Relaxed structures from a DFT study of W substituting for Si at the coincidence interface of Si-terminated CoSi2(111) with Ru(0001)

They can include metastable forms and reference structures, such as a clean host or a free molecule. Learned potentials proposed many of the starting structures, and made any amorphous part.

A periodic cell (Co35Ru52Si69W), relaxed in r2SCAN with the first 34 atoms held:
157
Lattice="9.3964 3.255 0 -7.5171 6.51 0 5.6379 -1.085 23.7908" pbc="T T T"
Ru 3.912 2.855 18.976
Ru 2.38 4.944 18.976
Ru 4.955 5.226 18.976
Ru 8.289 0.727 19.127
Ru 1.214 2.445 19.085
Ru 6.659 3.095 19.085
Ru 12.126 3.571 19.127
Ru 7.745 5.472 19.127
Ru 3.374 7.486 19.085
Ru 5.478 0.576 19.239
Ru -0.377 4.727 19.239
Ru 6.146 7.722 19.239
Ru 9.387 3.257 19.702
Si 7.393 1.989 21.032
Si 11.482 2.164 21.032
Si -1.889 5.427 21.043
Si 9.285 5.617 21.032
Si 3.792 1.95 21.06
Si 1.656 5.5 21.06
Si 5.798 5.575 21.06
Co 3.749 4.342 21.362
Co 9.461 1.158 21.522
Co 7.531 4.242 21.522
Co 11.167 4.371 21.522
Co 5.596 1.034 21.928
Co -0.04 4.396 21.928
Co 5.69 7.596 21.928
Si 1.897 3.27 22.482
Si 5.603 3.274 22.482
Si 9.387 3.257 22.494
Si 3.747 6.482 22.482
Si 7.528 0.05 22.628
Si 13.093 3.25 22.628
Si 7.539 6.47 22.628
Si -1.887 5.426 0.124
Si 3.772 2.182 0.17
Si 1.871 5.401 0.17
Si 5.609 5.438 0.17
Si -0.011 2.17 0.363
Si -5.644 5.428 0.363
Si -0.007 8.678 0.363
Co -3.721 4.328 0.972
Co 3.75 4.339 0.957
Co -0.022 4.383 0.973
Co -1.919 7.56 0.973
Co 1.914 1.11 1.074
Co 7.465 4.363 1.075
Co 1.872 7.545 1.073
Si 5.597 3.229 1.779
Si -1.873 3.277 1.814
Si 1.867 3.292 1.777
Si 9.388 3.252 1.806
Si -3.752 6.481 1.814
Si -0.036 6.507 1.814
Si 3.787 6.491 1.776
Si -3.759 4.336 3.305
Si -0.004 4.341 3.305
Si 3.756 4.337 3.282
Si -1.888 7.588 3.304
Si 1.887 1.079 3.356
Si 7.506 4.346 3.355
Si 1.867 7.581 3.354
Co 9.39 3.248 4.081
Co -1.886 3.265 4.11
Co 1.888 3.258 4.065
Co 5.619 3.252 4.069
Co -3.748 6.5 4.11
Co -0.017 6.494 4.111
Co 3.756 6.493 4.064
Si 0.003 2.171 4.809
Si 7.502 2.162 4.813
Si 3.757 8.665 4.815
Si 3.757 2.164 4.875
Si -1.885 5.417 4.903
Si 1.877 5.413 4.868
Si 5.628 5.42 4.866
Si 9.389 3.243 6.355
Si -1.916 3.266 6.402
Si 1.912 3.251 6.36
Si 5.616 3.27 6.359
Si -3.728 6.522 6.4
Si 0.001 6.453 6.398
Si 3.745 6.484 6.356
Co 7.465 2.125 7.094
Co 0.004 2.207 7.084
Co 3.788 8.655 7.096
Co 3.79 2.195 7.214
Co -1.883 5.409 7.242
Co 1.901 5.377 7.2
Co 5.586 5.427 7.198
Si 1.88 1.075 7.811
Si 7.513 4.323 7.772
Si 1.878 7.587 7.813
Si 5.604 1.052 8.014
Si 0.01 4.358 7.999
Si 5.639 7.576 7.994
Si 3.755 4.328 8.055
Si 7.46 2.065 9.335
Si 0.022 2.195 9.312
Si 3.806 8.682 9.341
Si 3.778 2.197 9.5
Si -1.884 5.389 9.518
Si 1.928 5.422 9.482
Si 5.593 5.393 9.479
Co 1.845 1.075 10.038
Co 7.579 4.229 9.989
Co 1.892 7.67 10.039
Co 0.031 4.443 10.443
Co 5.67 7.554 10.434
Co 5.564 1.005 10.462
Co 3.767 4.337 10.621
Si 3.55 -0.005 10.947
Si 1.736 3.082 10.922
Si 5.877 3.177 10.936
Si 9.415 3.27 10.949
Si 3.658 6.745 10.941
Si 0.123 6.697 10.963
W 7.599 6.254 11.051
Ru -1.881 5.458 12.289
Ru 1.37 0.968 12.746
Ru 7.865 3.967 12.718
Ru 2.019 8.123 12.744
Ru 4.117 1.195 12.91
Ru 6.73 1.455 12.863
Ru -0.168 3.259 12.887
Ru 0.841 5.613 12.927
Ru 4.749 8.399 12.88
Ru 2.541 3.459 13.024
Ru 5.112 3.745 13.011
Ru 3.573 5.828 13.022
Ru 6.177 6.259 12.953
Ru 2.735 0.251 14.925
Ru 5.506 0.45 14.946
Ru 6.701 3.019 14.93
Ru 9.383 3.263 14.863
Ru 7.793 5.528 14.926
Ru 0.701 7.274 14.92
Ru 3.416 7.571 14.945
Ru 1.124 2.435 14.964
Ru 3.924 2.702 15.031
Ru -0.506 4.764 14.974
Ru 2.237 5.017 15.038
Ru 6.23 7.816 14.984
Ru 5.06 5.279 15.058
Ru 9.503 1.724 17.042
Ru 2.415 3.376 16.971
Ru 5.257 3.659 16.98
Ru 7.988 3.928 17.035
Ru 3.566 5.989 16.974
Ru 4.072 1.117 17.056
Ru 6.79 1.427 17.075
Ru -0.305 3.17 17.081
Ru 10.65 4.12 17.062
Ru -1.889 5.431 17.14
Ru 0.789 5.677 17.056
Ru 6.37 6.234 17.059
Ru 4.749 8.443 17.082

A slab (Co35Ru52Si69W), relaxed in r2SCAN with the first 34 atoms held:
157
Lattice="9.3964 3.255 0 -7.5171 6.51 0 0 0 34.78" pbc="T T F"
Ru 3.912 2.855 12.574
Ru 2.38 4.944 12.574
Ru 4.955 5.226 12.574
Ru -1.651 2.217 12.725
Ru 1.214 2.445 12.683
Ru 6.659 3.095 12.683
Ru -4.788 6.826 12.725
Ru 0.772 7.237 12.725
Ru 3.374 7.486 12.683
Ru -3.25 4.467 12.837
Ru -0.377 4.727 12.837
Ru -2.039 7.086 12.837
Ru 9.387 3.257 13.3
Si -0.111 2.362 14.631
Si -5.432 5.419 14.631
Si -1.889 5.427 14.641
Si -0.124 8.499 14.631
Si 3.792 1.951 14.658
Si 1.656 5.5 14.658
Si 5.798 5.575 14.658
Co 3.749 4.342 14.96
Co 1.771 1.116 15.12
Co 7.531 4.242 15.12
Co 1.944 7.668 15.12
Co -3.706 4.341 15.526
Co -0.04 4.396 15.526
Co -1.921 7.544 15.526
Si 1.897 3.27 16.08
Si 5.603 3.274 16.08
Si 9.387 3.257 16.092
Si 3.747 6.482 16.08
Si -1.857 3.215 16.226
Si -3.821 6.505 16.226
Si 0.011 6.56 16.226
Ru 1.298 0.908 6.505
Ru -3.038 2.942 6.517
Ru -0.306 3.17 6.52
Ru 2.449 3.412 6.504
Ru 5.206 3.676 6.503
Ru 7.95 3.931 6.504
Ru -4.63 5.183 6.52
Ru -1.887 5.424 6.523
Ru 0.841 5.671 6.517
Ru 3.6 5.933 6.504
Ru -3.463 7.665 6.517
Ru -0.722 7.922 6.519
Ru 2.006 8.181 6.505
Ru -1.592 2.255 8.54
Ru 1.123 2.482 8.517
Ru 3.912 2.736 8.514
Ru 6.674 2.993 8.517
Ru 9.387 3.256 8.534
Ru 2.28 5.003 8.514
Ru 5.059 5.282 8.514
Ru -4.779 6.754 8.539
Ru 0.709 7.266 8.539
Ru 3.455 7.546 8.518
Ru -3.184 4.533 8.562
Ru -0.466 4.75 8.562
Ru -2.012 6.995 8.561
Ru 2.43 3.394 10.542
Ru 5.231 3.674 10.542
Ru 3.588 5.96 10.542
Ru -3.04 2.961 10.634
Ru 0.824 5.664 10.635
Ru -3.447 7.659 10.634
Ru 1.266 0.893 10.66
Ru -0.296 3.168 10.681
Ru 7.978 3.916 10.662
Ru -4.642 5.178 10.682
Ru -1.888 5.428 10.723
Ru -0.728 7.937 10.682
Ru 2.003 8.217 10.661
Si 3.748 4.342 17.511
Si 1.847 1.097 17.56
Si 7.508 4.319 17.561
Si 1.888 7.609 17.565
Si -3.768 4.337 17.752
Si -0.01 4.346 17.756
Si -1.895 7.598 17.756
Co 1.915 3.242 18.363
Co 5.614 3.306 18.365
Co 9.385 3.256 18.356
Co 3.714 6.476 18.366
Co -1.886 3.21 18.472
Co -3.814 6.531 18.471
Co 0.025 6.539 18.48
Si 0.025 2.155 19.176
Si 3.766 2.196 19.198
Si -5.68 5.398 19.175
Si -1.892 5.426 19.215
Si 1.88 5.397 19.201
Si 5.601 5.431 19.203
Si -0.018 8.722 19.18
Si 1.873 3.256 20.698
Si 5.629 3.264 20.702
Si 3.741 6.506 20.701
Si 1.869 9.758 20.687
Si -1.886 3.253 20.759
Si -3.761 6.514 20.758
Si -0.009 6.51 20.775
Co 0.004 2.154 21.468
Co 3.748 2.182 21.487
Co -5.65 5.423 21.467
Co -1.887 5.425 21.508
Co 1.869 5.417 21.498
Co 5.62 5.428 21.497
Co -0.01 8.689 21.48
Si 7.509 4.351 22.245
Si 1.874 1.079 22.251
Si -3.78 4.337 22.254
Si -0.007 4.316 22.264
Si 3.755 4.338 22.252
Si -1.898 7.607 22.264
Si 1.878 7.6 22.256
Si -0.007 2.155 23.782
Si 3.747 2.179 23.794
Si -5.636 5.424 23.781
Si -1.895 5.415 23.795
Si 1.884 5.417 23.791
Si 5.629 5.426 23.8
Si -0.008 8.693 23.781
Co 7.503 4.335 24.545
Co 1.876 1.08 24.55
Co -3.759 4.338 24.552
Co -0.003 4.322 24.579
Co 3.751 4.348 24.551
Co -1.895 7.598 24.579
Co 1.88 7.601 24.573
Si -0.002 0.014 25.342
Si 1.887 3.236 25.349
Si -1.888 3.235 25.354
Si 5.621 3.264 25.35
Si -3.779 6.503 25.355
W -0.006 6.507 25.403
Si 3.768 6.516 25.351
Si 1.874 1.08 26.865
Si -3.745 4.336 26.855
Si -0.001 4.296 26.915
Si 7.501 4.324 26.852
Si 3.744 4.354 26.855
Si -1.922 7.608 26.915
Si 1.907 7.615 26.913
Co -1.881 3.233 27.647
Co 1.89 3.248 27.639
Co 5.613 3.26 27.642
Co 9.384 3.264 27.633
Co -3.773 6.495 27.646
Co 3.768 6.519 27.643
Co -0.005 6.506 27.713
Si 0.007 2.166 28.31
Si 3.746 2.157 28.315
Si -5.652 5.436 28.311
Si -1.902 5.405 28.33
Si 1.896 5.418 28.328
Si 5.632 5.424 28.302
Si -0.016 8.702 28.324

A slab (Co35Ru52Si69W), relaxed in r2SCAN with the first 34 atoms held:
157
Lattice="9.3964 3.255 0 -7.5171 6.51 0 0 0 34.78" pbc="T T F"
Ru 3.912 2.855 12.574
Ru 2.38 4.944 12.574
Ru 4.955 5.226 12.574
Ru -1.651 2.217 12.725
Ru 1.214 2.445 12.683
Ru 6.659 3.095 12.683
Ru -4.788 6.826 12.725
Ru 0.772 7.237 12.725
Ru 3.374 7.486 12.683
Ru -3.25 4.467 12.837
Ru -0.377 4.727 12.837
Ru -2.039 7.086 12.837
Ru 9.387 3.257 13.3
Si -0.111 2.362 14.631
Si -5.432 5.419 14.631
Si -1.889 5.427 14.641
Si -0.124 8.499 14.631
Si 3.792 1.951 14.658
Si 1.656 5.5 14.658
Si 5.798 5.575 14.658
Co 3.749 4.342 14.96
Co 1.771 1.116 15.12
Co 7.531 4.242 15.12
Co 1.944 7.668 15.12
Co -3.706 4.341 15.526
Co -0.04 4.396 15.526
Co -1.921 7.544 15.526
Si 1.897 3.27 16.08
Si 5.603 3.274 16.08
Si 9.387 3.257 16.092
Si 3.747 6.482 16.08
Si -1.857 3.215 16.226
Si -3.821 6.505 16.226
Si 0.011 6.56 16.226
Ru 1.298 0.908 6.505
Ru -3.039 2.942 6.517
Ru -0.306 3.17 6.52
Ru 2.449 3.412 6.504
Ru 5.206 3.676 6.503
Ru 7.95 3.931 6.504
Ru -4.63 5.183 6.52
Ru -1.886 5.425 6.523
Ru 0.841 5.671 6.517
Ru 3.6 5.933 6.504
Ru -3.463 7.665 6.517
Ru -0.722 7.922 6.519
Ru 2.006 8.181 6.505
Ru -1.592 2.255 8.54
Ru 1.123 2.482 8.517
Ru 3.912 2.736 8.514
Ru 6.674 2.993 8.517
Ru 9.387 3.256 8.533
Ru 2.28 5.003 8.514
Ru 5.059 5.282 8.514
Ru -4.779 6.754 8.539
Ru 0.709 7.266 8.539
Ru 3.455 7.546 8.518
Ru -3.184 4.534 8.562
Ru -0.466 4.75 8.563
Ru -2.012 6.995 8.561
Ru 2.43 3.394 10.542
Ru 5.231 3.674 10.542
Ru 3.588 5.96 10.542
Ru -3.04 2.961 10.634
Ru 0.824 5.664 10.635
Ru -3.448 7.659 10.634
Ru 1.266 0.893 10.66
Ru -0.296 3.168 10.681
Ru 7.978 3.916 10.661
Ru -4.642 5.178 10.681
Ru -1.888 5.428 10.723
Ru -0.728 7.937 10.682
Ru 2.003 8.217 10.66
Si 3.748 4.342 17.513
Si 1.849 1.096 17.563
Si 7.509 4.318 17.562
Si 1.889 7.611 17.565
Si -3.766 4.338 17.752
Si -0.007 4.346 17.753
Si -1.894 7.599 17.753
Co 1.916 3.243 18.365
Co 5.615 3.305 18.365
Co 9.385 3.257 18.359
Co 3.714 6.478 18.366
Co -1.883 3.21 18.473
Co -3.811 6.529 18.472
Co 0.027 6.54 18.474
Si 0.028 2.156 19.179
Si 3.766 2.192 19.201
Si -5.679 5.4 19.181
Si -1.889 5.425 19.211
Si 1.879 5.398 19.2
Si 5.6 5.431 19.2
Si -0.018 8.721 19.179
Si 1.879 3.252 20.701
Si 5.629 3.266 20.701
Si 9.387 3.253 20.693
Si 3.739 6.508 20.704
Si -1.889 3.255 20.761
Si -3.772 6.511 20.759
Si -0.007 6.513 20.764
Co 0.002 2.16 21.472
Co 3.756 2.177 21.49
Co -5.661 5.417 21.475
Co -1.887 5.426 21.499
Co 1.871 5.416 21.492
Co 5.616 5.43 21.492
Co -0.009 8.692 21.474
Si 1.873 1.081 22.245
Si 7.507 4.346 22.245
Si -3.775 4.342 22.253
Si -0.009 4.33 22.253
Si 3.749 4.339 22.252
Si -1.887 7.599 22.254
Si 1.862 7.592 22.272
Si -0.011 2.168 23.781
Si 3.753 2.171 23.795
Si -5.653 5.423 23.782
Si -1.886 5.42 23.795
Si 1.872 5.424 23.793
Si 5.629 5.432 23.792
Si -0.01 8.682 23.782
Co 1.869 1.087 24.546
Co 7.501 4.343 24.546
Co -3.768 4.347 24.553
Co -0.005 4.331 24.553
Co 3.757 4.34 24.55
Co -1.888 7.589 24.552
Co 1.865 7.593 24.603
Si -0.011 0.018 25.335
Si 5.635 3.244 25.347
Si -1.89 3.255 25.343
Si 1.877 3.258 25.348
Si -0.027 6.494 25.346
Si 3.765 6.502 25.341
Si -3.776 6.51 25.353
Si 7.5 4.35 26.846
Si 1.865 1.1 26.85
Si -3.754 4.342 26.851
Si -0.015 4.327 26.852
Si 3.767 4.337 26.853
Si -1.898 7.579 26.852
W 1.869 7.594 26.997
Co -0.017 0.046 27.649
Co 5.622 3.249 27.639
Co -1.889 3.252 27.647
Co 1.879 3.25 27.641
Co -3.768 6.518 27.647
Co -0.045 6.48 27.66
Co 3.792 6.492 27.654
Si -0.009 2.224 28.317
Si 3.75 2.17 28.278
Si -1.934 5.392 28.322
Si 1.873 5.351 28.317
Si 5.676 5.399 28.317
Si -5.587 5.464 28.316
Si -0.073 8.715 28.315

A slab (Co35Ru52Si69W), relaxed in r2SCAN with the first 34 atoms held:
157
Lattice="9.3964 3.255 0 -7.5171 6.51 0 0 0 34.78" pbc="T T F"
Ru 3.912 2.855 12.574
Ru 2.38 4.944 12.574
Ru 4.955 5.226 12.574
Ru -1.651 2.217 12.725
Ru 1.214 2.445 12.683
Ru 6.659 3.095 12.683
Ru -4.788 6.826 12.725
Ru 0.772 7.237 12.725
Ru 3.374 7.486 12.683
Ru -3.25 4.467 12.837
Ru -0.377 4.727 12.837
Ru -2.039 7.086 12.837
Ru 9.387 3.257 13.3
Si -0.111 2.362 14.631
Si -5.432 5.419 14.631
Si -1.889 5.427 14.641
Si -0.124 8.499 14.631
Si 3.792 1.951 14.658
Si 1.656 5.5 14.658
Si 5.798 5.575 14.658
Co 3.749 4.342 14.96
Co 1.771 1.116 15.12
Co 7.531 4.242 15.12
Co 1.944 7.668 15.12
Co -3.706 4.341 15.526
Co -0.04 4.396 15.526
Co -1.921 7.544 15.526
Si 1.897 3.27 16.08
Si 5.603 3.274 16.08
Si 9.387 3.257 16.092
Si 3.747 6.482 16.08
Si -1.857 3.215 16.226
Si -3.821 6.505 16.226
Si 0.011 6.56 16.226
Ru 1.298 0.908 6.505
Ru -3.038 2.942 6.517
Ru -0.306 3.17 6.52
Ru 2.449 3.412 6.503
Ru 5.206 3.676 6.503
Ru 7.95 3.931 6.504
Ru -4.63 5.182 6.52
Ru -1.886 5.424 6.523
Ru 0.841 5.671 6.517
Ru 3.6 5.932 6.504
Ru -3.463 7.665 6.517
Ru -0.722 7.922 6.518
Ru 2.006 8.181 6.504
Ru -1.592 2.255 8.539
Ru 1.123 2.482 8.517
Ru 3.912 2.736 8.513
Ru 6.674 2.993 8.517
Ru 9.388 3.256 8.533
Ru 2.28 5.003 8.514
Ru 5.059 5.282 8.514
Ru -4.779 6.754 8.539
Ru 0.709 7.266 8.539
Ru 3.455 7.546 8.518
Ru -3.184 4.533 8.562
Ru -0.466 4.749 8.562
Ru -2.012 6.995 8.561
Ru 2.43 3.393 10.542
Ru 5.231 3.674 10.542
Ru 3.588 5.96 10.542
Ru -3.04 2.961 10.634
Ru 0.824 5.664 10.634
Ru -3.447 7.659 10.634
Ru 1.266 0.893 10.66
Ru -0.296 3.167 10.681
Ru 7.978 3.916 10.661
Ru -4.642 5.178 10.681
Ru -1.888 5.429 10.722
Ru -0.728 7.937 10.682
Ru 2.003 8.217 10.661
Si 3.75 4.342 17.511
Si 1.849 1.098 17.562
Si 7.511 4.317 17.562
Si 1.89 7.61 17.564
Si -3.767 4.337 17.754
Si -0.006 4.346 17.753
Si -1.892 7.596 17.753
Co 1.917 3.245 18.364
Co 5.618 3.303 18.363
Co 9.388 3.256 18.362
Co 3.714 6.477 18.37
Co -1.883 3.209 18.473
Co -3.812 6.528 18.47
Co 0.027 6.54 18.476
Si 0.029 2.158 19.183
Si 3.766 2.192 19.196
Si -5.678 5.401 19.189
Si -1.892 5.426 19.215
Si 1.879 5.399 19.209
Si 5.602 5.429 19.205
Si -0.016 8.72 19.186
Si 1.882 3.256 20.694
Si 5.637 3.261 20.693
Si 9.388 3.254 20.695
Si -3.774 6.506 20.75
Si 3.744 6.506 20.706
Si -1.884 3.252 20.761
Si -0.002 6.507 20.763
Co 0.013 2.166 21.48
Co 3.761 2.177 21.478
Co -5.66 5.417 21.493
Co -1.894 5.428 21.506
Co 1.877 5.415 21.51
Co 5.621 5.418 21.498
Co -0.007 8.687 21.49
Si 7.52 4.345 22.244
Si 1.867 1.071 22.265
Si -3.777 4.33 22.252
Si -0.011 4.337 22.253
Si 3.75 4.352 22.277
Si -1.871 7.593 22.271
Si 1.866 7.59 22.268
Si 3.757 2.167 23.679
Si 0.014 2.168 23.78
Si -5.668 5.421 23.793
Si -1.891 5.431 23.794
Si 1.888 5.437 23.803
Si 5.627 5.41 23.791
Si 0.007 8.66 23.792
Co 1.903 1.09 24.591
Co -3.782 4.292 24.557
Co 3.752 4.309 24.601
Co 7.562 4.348 24.551
Co -0.034 4.37 24.56
Co -1.901 7.608 24.596
Co 1.871 7.59 24.595
Si -1.885 3.252 25.338
Si 1.741 3.326 25.287
Si 5.772 3.33 25.283
Si -3.763 6.349 25.285
Si -7.508 6.503 25.368
Si -0.008 6.516 25.379
Si 3.743 6.497 25.375
W 3.759 2.164 26.224
Si -3.768 4.338 26.891
Si 0.002 4.338 26.893
Si 7.516 4.331 26.889
Si 1.874 7.589 26.911
Si 1.75 1.006 26.994
Si 3.75 4.481 27.002
Si -1.752 7.519 27
Co -1.882 3.25 27.612
Co 1.864 3.253 27.616
Co 5.647 3.261 27.609
Co -3.759 6.493 27.611
Co 0.019 6.488 27.706
Co 3.757 6.532 27.699
Co 1.852 9.748 27.693
Si -0.045 2.203 28.309
Si -1.896 5.365 28.313
Si 5.688 5.438 28.309
Si -5.624 5.395 28.351
Si 1.845 5.419 28.358
Si 0.012 8.703 28.354

A slab (Co35Ru52Si69W), relaxed in r2SCAN with the first 34 atoms held:
157
Lattice="9.3964 3.255 0 -7.5171 6.51 0 0 0 34.78" pbc="T T F"
Ru 3.912 2.855 12.574
Ru 2.38 4.944 12.574
Ru 4.955 5.226 12.574
Ru -1.651 2.217 12.725
Ru 1.214 2.445 12.683
Ru 6.659 3.095 12.683
Ru -4.788 6.826 12.725
Ru 0.772 7.237 12.725
Ru 3.374 7.486 12.683
Ru -3.25 4.467 12.837
Ru -0.377 4.727 12.837
Ru -2.039 7.086 12.837
Ru 9.387 3.257 13.3
Si -0.111 2.362 14.631
Si -5.432 5.419 14.631
Si -1.889 5.427 14.641
Si -0.124 8.499 14.631
Si 3.792 1.951 14.658
Si 1.656 5.5 14.658
Si 5.798 5.575 14.658
Co 3.749 4.342 14.96
Co 1.771 1.116 15.12
Co 7.531 4.242 15.12
Co 1.944 7.668 15.12
Co -3.706 4.341 15.526
Co -0.04 4.396 15.526
Co -1.921 7.544 15.526
Si 1.897 3.27 16.08
Si 5.603 3.274 16.08
Si 9.387 3.257 16.092
Si 3.747 6.482 16.08
Si -1.857 3.215 16.226
Si -3.821 6.505 16.226
Si 0.011 6.56 16.226
W 3.892 2.756 4.865
Ru 2.311 3.476 6.418
Ru 5.316 3.753 6.419
Ru -3.456 7.54 6.437
Ru 1.274 0.89 6.486
Ru -3.052 2.939 6.511
Ru -0.308 3.167 6.514
Ru 7.954 3.946 6.498
Ru -4.625 5.168 6.517
Ru -1.886 5.432 6.517
Ru 0.816 5.669 6.513
Ru 3.585 5.964 6.48
Ru -0.695 7.923 6.501
Ru 2.007 8.179 6.503
Ru -1.603 2.257 8.542
Ru 1.12 2.463 8.53
Ru 3.905 2.737 8.514
Ru 6.68 2.984 8.532
Ru 9.385 3.254 8.528
Ru 2.293 5.017 8.522
Ru 5.038 5.296 8.521
Ru 0.711 7.27 8.539
Ru 3.447 7.547 8.518
Ru -3.179 4.538 8.567
Ru -0.471 4.744 8.566
Ru -4.8 6.762 8.551
Ru -1.998 7.003 8.574
Ru 2.428 3.396 10.532
Ru 5.227 3.68 10.53
Ru -3.041 2.961 10.633
Ru 0.821 5.663 10.632
Ru 3.584 5.96 10.556
Ru -3.451 7.659 10.623
Ru 1.264 0.89 10.678
Ru -0.299 3.168 10.679
Ru 7.976 3.916 10.659
Ru -4.643 5.177 10.677
Ru -1.891 5.427 10.721
Ru -0.73 7.939 10.694
Ru 1.999 8.22 10.666
Si 3.751 4.342 17.515
Si 1.848 1.098 17.564
Si 7.511 4.316 17.561
Si 1.888 7.609 17.566
Si -3.771 4.336 17.752
Si -0.007 4.346 17.752
Si -1.895 7.595 17.754
Co 1.916 3.247 18.367
Co 5.62 3.299 18.367
Co 9.387 3.255 18.36
Co 3.712 6.475 18.369
Co -1.885 3.209 18.466
Co -3.817 6.525 18.472
Co 0.026 6.538 18.475
Si 0.026 2.157 19.177
Si 3.765 2.19 19.195
Si -5.682 5.397 19.2
Si -1.891 5.424 19.208
Si 1.877 5.402 19.218
Si 5.6 5.429 19.198
Si -0.014 8.716 19.195
Si -1.889 3.249 20.748
Si 1.878 3.262 20.701
Si 5.641 3.255 20.701
Si 3.737 6.501 20.704
Si 1.87 9.759 20.691
Si -3.787 6.498 20.756
Si -0.007 6.51 20.762
Co 0.003 2.161 21.468
Co 3.755 2.172 21.479
Co -5.679 5.4 21.508
Co -1.894 5.421 21.494
Co 1.867 5.43 21.525
Co 5.619 5.422 21.489
Co 0.007 8.68 21.505
Si 1.873 1.076 22.224
Si -3.778 4.333 22.239
Si -0.014 4.328 22.238
Si 3.749 4.333 22.232
Si 7.511 4.344 22.231
Si -1.887 7.595 22.231
Si 1.861 7.587 22.35
Si -0.002 2.158 23.777
Si 3.753 2.167 23.776
Si -5.655 5.405 23.804
Si -1.886 5.428 23.79
Si 1.858 5.43 23.816
Si 5.618 5.423 23.789
Si 0.003 8.684 23.803
Co 1.882 1.071 24.52
Co -3.76 4.333 24.543
Co -0.02 4.324 24.542
Co 3.739 4.331 24.528
Co 7.506 4.351 24.535
Co -1.883 7.602 24.527
Co 1.864 7.59 24.708
Si -0.011 0.019 25.284
Si -1.891 3.25 25.326
Si 1.863 3.231 25.303
Si 5.622 3.262 25.303
Si -3.751 6.507 25.307
Si -0.029 6.486 25.296
Si 3.766 6.497 25.294
Si 1.878 1.011 26.819
Si -3.774 4.342 26.838
Si -0.003 4.336 26.837
Si 7.505 4.328 26.833
Si 3.686 4.36 26.825
Si -1.835 7.629 26.822
Co 0.167 6.607 27.535
Co 3.57 6.604 27.533
Co 1.871 9.552 27.522
Co -1.89 3.248 27.611
Co 1.832 3.154 27.587
Co 5.568 3.329 27.588
Co -3.67 6.518 27.593
Si -0.016 1.993 28.194
Si 3.75 2.164 28.211
Si 1.859 5.285 28.222
Si -5.531 5.477 28.222
Si -1.741 5.496 28.199
Si 5.487 5.509 28.195
Si -0.118 8.749 28.218
